First-principles data

1. amorphous SiO2 with 4.1 Si-CH3 per nm², reaction RuO4 → RuO4 (which only trades O with the surface, and is left with no bond to it), 1.45 nm² cell, gas at 10 Pa: transition-state theory on HSE06-D3(BJ)//r2SCAN+rVV10 (remark: r2SCAN+rVV10 missed its lab check on sticking probabilities; a lower path may exist; a lower, reacted state exists; may include the release of crowding strain; one patch of a glass that a learned potential made; the saddle may be that of another motion; the slab may have a lower form; with estimated vibrations) log10 of the forward rate constant from the adsorbed state (s⁻¹) at 250 °C -14.0
2. model Ru native oxide: disordered RuO2 overlayer on Ru(0001), 3.8 OH per nm², reaction BuSH → SBu* + H* (by S-H scission; BuSH = butanethiol), supercell area 1.57 nm², p_gas = 10 Pa: transition-state theory on rev-vdW-DF2//r2SCAN+rVV10 (remark: this method missed its lab check on sticking probabilities; its electronic state is in doubt; one patch of a glass that a learned potential made) log10 of the forward rate constant from the adsorbed state (s⁻¹) at 250 °C 10.7
3. pristine Ru(0001), reaction Mo(NMe2)4 → Mo(NMe2)3* + NMe2* (Mo(NMe2)4 = tetrakis(dimethylamido)molybdenum), supercell area 1.01 nm², p_gas = 10 Pa: transition-state theory on rev-vdW-DF2//r2SCAN+rVV10 (remark: this method missed its lab check on sticking probabilities; a structure isn't fully relaxed; crowded by its periodic images; the path was followed in a higher electronic state; with estimated vibrations) log10 of the forward rate constant from the adsorbed state (s⁻¹) at 250 °C 9.9
4. amorphous HfO2 with 6.7 OH per nm², reaction O-[C6H11]* + HfCp(NMe2)3 → O-Hf(C5H5)(NMe2)2* + [C6H11]NMe2 (HfCp(NMe2)3 = (cyclopentadienyl)tris(dimethylamido)hafnium) at a full inhibitor layer of 3-hexyne (bound by hexyne + H* → C6H11*; 2.5 per nm²), less one molecule per cell,, 1.19 nm² cell, gas at 10 Pa: transition-state theory on rev-vdW-DF2//r2SCAN+rVV10 (remark: not checked against measurements; an unconfirmed saddle; one patch of a glass that a learned potential made; with estimated vibrations) log10 of the forward rate constant from the adsorbed state (s⁻¹) at 250 °C -4.4
5. pristine W(110), reaction [C2H3O2]* + Zr(NMe2)4 → NMe2* + [C2H3O2]Zr(NMe2)3* (Zr(NMe2)4 = tetrakis(dimethylamido)zirconium) at a full inhibitor layer of acetic acid (bound by AcOH → C2H3O2* + ½ H2; 7.4 per nm²), supercell area 1.48 nm², p_gas = 10 Pa: transition-state theory on rev-vdW-DF2//r2SCAN+rVV10 (remark: not checked against measurements; from a constrained structure, not a true saddle; with estimated vibrations) log10 of the forward rate constant from the adsorbed state (s⁻¹) at 250 °C -63.2
6. OH-terminated amorphous Al2O3 (7.2 OH nm⁻²), reaction W(CO)6 → W(CO)5* + CO at a full inhibitor layer of aniline (bound by aniline + OH* → C6H6N* + H2O; 4.5 per nm²), less one molecule per cell,, supercell area 1.11 nm², p_gas = 10 Pa: transition-state theory on HSE06-D3(BJ)//r2SCAN+rVV10 (remark: not checked against measurements; from a constrained structure, not a true saddle; one patch of a glass that a learned potential made; the slab has a lower form; with estimated vibrations) log10 of the forward rate constant from the adsorbed state (s⁻¹) at 250 °C -15.8
7. β-Si3N4(0001) with 6.0 OH and 6.0 NH per nm², reaction RuCpEt(CO)2 → Ru(C5H5)Et(CO)* + CO (RuCpEt(CO)2 = dicarbonyl(cyclopentadienyl)(ethyl)ruthenium), 1.50 nm² cell, gas at 10 Pa: transition-state theory on rev-vdW-DF2//r2SCAN+rVV10 (remark: this method missed its lab check on sticking probabilities; the slab has a lower form; with estimated vibrations) log10 of the forward rate constant from the adsorbed state (s⁻¹) at 250 °C -7.2
8. Cu2O(100) with 5.6 bridging OH per nm² (a model of copper's native oxide), reaction O-H* + Ru(tmm)(CO)3 → O-Ru(CO)3(tmm·H)* (Ru(tmm)(CO)3 = tricarbonyl(trimethylenemethane)ruthenium) at a full inhibitor layer of butylphosphonic acid (bound by BuPO3H2 + OH* → PC4H10O3* + H2O; 5.6 per nm²), less one molecule per cell,, 1.43 nm² cell, gas at 10 Pa: transition-state theory on optB88-vdW//r2SCAN+rVV10 (remark: not checked against measurements; from a constrained structure, not a true saddle; the reference layer relaxed to a lower form; with estimated vibrations) log10 of the forward rate constant from the adsorbed state (s⁻¹) at 250 °C -38.8
9. bare TiN(100) surface, reaction Mo(PhEt)2 → Mo(PhEt)* + PhEt* (Mo(PhEt)2 = bis(ethylbenzene)molybdenum) at a full inhibitor layer of butanal (bound by butanal → C4H7O* + ½ H2; 5.6 per nm²), less one molecule per cell,, supercell area 1.78 nm², p_gas = 10 Pa: transition-state theory on optB88-vdW//r2SCAN+rVV10 (remark: not checked against measurements; from a constrained structure, not a true saddle; with estimated vibrations) log10 of the forward rate constant from the adsorbed state (s⁻¹) at 250 °C -67.5
10. amorphous TiO2 with 4.1 OH per nm², reaction MoCl5 → MoCl4* + Cl* at a full inhibitor layer of butanethiol (bound by BuSH + OH* → C4H9S* + H2O; 2.7 per nm²), 1.46 nm² cell, gas at 10 Pa: transition-state theory on rev-vdW-DF2//r2SCAN+rVV10 (remark: not checked against measurements; from a constrained structure, not a true saddle; one patch of a glass that a learned potential made; with estimated vibrations) log10 of the forward rate constant from the adsorbed state (s⁻¹) at 400 °C 5.0
11. native oxide of molybdenum, modeled as amorphous MoO3 with 4.1 OH per nm², reaction Hf(NMe2)4 → Hf(NMe2)3* + NMe2* (Hf(NMe2)4 = tetrakis(dimethylamido)hafnium) at a full inhibitor layer of aniline (bound by aniline + OH* → C6H6N* + H2O; 2.7 per nm²), supercell area 1.46 nm², p_gas = 10 Pa: transition-state theory on HSE06-D3(BJ)//r2SCAN+rVV10 (remark: not checked against measurements; a structure isn't fully relaxed; from a constrained structure, not a true saddle; one patch of a glass that a learned potential made; with estimated vibrations) log10 of the forward rate constant from the adsorbed state (s⁻¹) at 250 °C 6.5
12. OH-terminated amorphous InGaZnO4 (6.9 OH nm⁻²), reaction Ru(EtCp)2 → Ru(EtCp)* + EtCp* (Ru(EtCp)2 = bis(ethylcyclopentadienyl)ruthenium), supercell area 1.16 nm², p_gas = 10 Pa: transition-state theory on optB88-vdW//r2SCAN+rVV10 (remark: r2SCAN+rVV10 missed its lab check on sticking probabilities; crowded by its periodic images; one patch of a glass that a learned potential made; the saddle covers only part of the step; the slab has a lower form; with estimated vibrations) log10 of the forward rate constant from the adsorbed state (s⁻¹) at 250 °C -8.5
13. amorphous WO3 with 4.1 OH per nm² (a model of tungsten's native oxide), reaction Hf(NMe2)4 → Hf(NMe2)3* + NMe2* (Hf(NMe2)4 = tetrakis(dimethylamido)hafnium), 1.46 nm² cell, gas at 10 Pa: transition-state theory on HSE06-D3(BJ)//r2SCAN+rVV10 (remark: r2SCAN+rVV10 missed its lab check on sticking probabilities; a lower path may exist; one patch of a glass that a learned potential made; with estimated vibrations) log10 of the forward rate constant from the adsorbed state (s⁻¹) at 250 °C 9.6
14. hydroxylated m-ZrO2(-111) surface (4.5 bridging OH/nm²), reaction O-H* + Hf(NMe2)4 → O-Hf(NMe2)3* + HNMe2 (Hf(NMe2)4 = tetrakis(dimethylamido)hafnium) at a full inhibitor layer of butylphosphonic acid (bound by BuPO3H2 + OH* → PC4H10O3* + H2O; 4.5 per nm²), less one molecule per cell,, supercell area 1.33 nm², p_gas = 10 Pa: transition-state theory on rev-vdW-DF2//r2SCAN+rVV10 (remark: not checked against measurements; a higher saddle may lie on the way; an unconfirmed saddle; the reference layer relaxed to a lower form; with estimated vibrations) log10 of the forward rate constant from the adsorbed state (s⁻¹) at 250 °C -10.5
15. amorphous Ta2O5 with 4.7 OH per nm², reaction [C4H9S]* + HfCl4 → Cl* + [C4H9S]HfCl3* at a full inhibitor layer of butanethiol (bound by BuSH + OH* → C4H9S* + H2O; 3.1 per nm²), less one molecule per cell,, 1.27 nm² cell, gas at 10 Pa: transition-state theory on HSE06-D3(BJ)//r2SCAN+rVV10 (remark: not checked against measurements; an unconfirmed saddle; one patch of a glass that a learned potential made; the slab has a lower form; with estimated vibrations) log10 of the forward rate constant from the adsorbed state (s⁻¹) at 250 °C 4.5
16. Si(100)-(2×1):Cl with one Cl per dimer atom, reaction Ge2H6 → GeH2(GeH3)* + H* (opening one of the surface's Si-Si bonds), supercell area 1.18 nm², p_gas = 10 Pa: transition-state theory on ωB97M-V//r2SCAN+rVV10 (remark: r2SCAN+rVV10 missed its lab check on sticking probabilities; a lower path may exist; with estimated vibrations) log10 of the forward rate constant from the adsorbed state (s⁻¹) at 250 °C -10.5
17. pristine Mo(110), reaction MoCp2H2 → C10H11Mo* + H* (by C-H scission; MoCp2H2 = bis(cyclopentadienyl)dihydridomolybdenum), supercell area 1.12 nm², p_gas = 10 Pa: transition-state theory on rev-vdW-DF2//r2SCAN+rVV10 (remark: this method missed its lab check on sticking probabilities; the adsorbed molecule has a nearly broken bond; with estimated vibrations) log10 of the forward rate constant from the adsorbed state (s⁻¹) at 250 °C 9.7
18. pristine Pt(111), reaction Ru(tmm)(CO)3 → C7H5O3Ru* + H* (by C-H scission; Ru(tmm)(CO)3 = tricarbonyl(trimethylenemethane)ruthenium) at a full inhibitor layer of butanethiol (bound by BuSH → C4H9S* + ½ H2; 5.4 per nm²), supercell area 1.67 nm², p_gas = 10 Pa: transition-state theory on rev-vdW-DF2//r2SCAN+rVV10 (remark: not checked against measurements; a surface atom is drawn up, over an unknown barrier; from a constrained structure, not a true saddle; with estimated vibrations) log10 of the forward rate constant from the adsorbed state (s⁻¹) at 250 °C -30.7
19. bare Cu(111), reaction [C2H3O2]* + HfCp(NMe2)3 → NMe2* + [C2H3O2]Hf(C5H5)(NMe2)2* (HfCp(NMe2)3 = (cyclopentadienyl)tris(dimethylamido)hafnium) at a full inhibitor layer of acetic acid (bound by AcOH → C2H3O2* + ½ H2; 6.7 per nm²), 1.48 nm² cell, gas at 10 Pa: transition-state theory on optB88-vdW//r2SCAN+rVV10 (remark: not checked against measurements; a surface atom is drawn up, over an unknown barrier; from a constrained structure, not a true saddle; with estimated vibrations) log10 of the forward rate constant from the adsorbed state (s⁻¹) at 250 °C -9.1
20. wurtzite CoO(0001) with 5.7 bridging OH per nm² (a model of native cobalt oxide), reaction HfCp(OMe)3 → Hf(C5H5)(OMe)2* + OMe* (HfCp(OMe)3 = (cyclopentadienyl)trimethoxohafnium), supercell area 1.40 nm², p_gas = 10 Pa: transition-state theory on HSE06-D3(BJ)//r2SCAN+rVV10 (remark: r2SCAN+rVV10 missed its lab check on sticking probabilities; includes a rearrangement of the surface; other bonds change too; the saddle may be that of another motion; with estimated vibrations) log10 of the forward rate constant from the adsorbed state (s⁻¹) at 250 °C 9.9
21. AlN(0001), with NH2 on three in four of the top Al atoms and NH3 on the rest, carrying the product of Mo(CO)6 → Mo(CO)5* + CO, reaction Mo(CO)5* + H2 → Mo(CO)4(H2)* + CO, 1.00 nm² cell, gas at 10 Pa: transition-state theory on optB88-vdW//r2SCAN+rVV10 (remark: not checked against measurements; a lower path may exist; the ligand could probably leave far faster unaided; the polar slab has an unscreened field; the saddle may be that of another motion) log10 of the forward rate constant from the adsorbed state (s⁻¹) at 250 °C 0.8